PBEsol0 predicts that Y6TaNbO14 (C2/m) has a calculated VBM–CBM gap of 5.24 eV.

PET-OMat-S (machine-learned potential) predicts that InAlN2 (P3m1) has a frequency of the highest optical mode at Γ in the computed cell of 693.5 1/cm.

GGA-PBE predicts that the GaNbC₂(101̄0) surface (P6₃mc) (8.9 Å thick layer) (remark: doubtful: the gap is so narrow that the bands may be crossed or inverted) has a calculated VBM–CBM gap of 0.06 eV.

GGA-PBEsol gives spinel zinc rhodium oxide a calculated VBM–CBM gap of 0.85 eV. Experiment gives it an optical gap of 2.1 eV (absorption onset, p-type).

GGA-PBEsol predicts that the PdNi(101̄0) surface (R3̄m) (5.4 Å thick layer) has a surface energy of 2.08 J/m².

RPBE gives the (100) surface of Si3GeSn2 (Imm2) (6.2 Å film, hydrogen-capped) an electron affinity χ of 3.59 eV.

GGA-PBE gives the rubidium hexafluoroarsenate(112̄0) surface (R3̄) (11.7 Å thick layer) an electron affinity χ of 4.42 eV.

GGA-PBE gives the Ti_Zr defect (6-fold site) in ZrWN₂ (P6̄) (16.7% Ti-doped) a lattice constant a of 5.262 angstrom, a c-axis lattice parameter of 5.835 angstrom, a ⟨dNN⟩ (dopant site, 6-fold coordination) of 2.178 angstrom and an atomic volume change ΔΩ/Ω0 of -1.799 %.

GGA-PBEsol predicts that the (11-20) surface of In2PSb (P3m1) (8.7 Å film) has a surface energy of 0.38 J/m².

GGA-PBEsol gives the Pb₂SSe(112̄0) surface (R3̄m) (8.5 Å thick layer) a valence band maximum below the vacuum level of 4.67 eV.

RPBE predicts that the t-hafnium oxide(100) surface (7.2 Å thick layer) (remark: doubtful: it includes the strain energy of another functional's geometry) has a surface energy of 0.73 J/m².

vdW-DF-cx gives CuCrO2 (C2/m) a calculated widest gap in the density of states around EF of 1.213 eV and a calculated E_LUMO − E_HOMO of 1.213 eV. Experiment gives CuCrO2 (R-3m) a band gap of 3.2 eV.

DFT-LDA gives TiTaAlC (P3̄m1) an electronic density of states near the Fermi level (within about 0.4 eV) of 0.322 states/eV per atom.

PBE+D3(BJ) predicts that a 2D sheet of Mo₂S₃Te (P2₁/m) (1L nanosheet) (remark: doubtful) has an electron affinity χ of 3.54 eV.

GGA-PBEsol predicts that a neutral Hf-on-Ti antisite (site 1 of 2) in HfTi3N4 (Cmmm) (32-atom cell) has an electronic density of states near the Fermi level (within about 0.4 eV) of 0.386 states/eV per atom.

GGA-PBE predicts that Cd₃Zn₂S₂Se₃ (Cm) has a shortest interatomic distance of 2.361 angstrom.